DFT results

Within optB88-vdW//rev-vdW-DF2, HCOOH(ads) → HCOO(ads) + H(ads) on Ru(101̄5) with 1.2 nm⁻² of preadsorbed 2,3-dimethylbutadiene (1.69 nm² cell, dmbd: 2,3-dimethylbutadiene) (remark: the same calculation in rev-vdW-DF2 missed its lab check on clean surfaces' barriers; any barrier to entering the layer is left out) is found to have a TS energy vs. gas-phase reactant of -0.89 eV.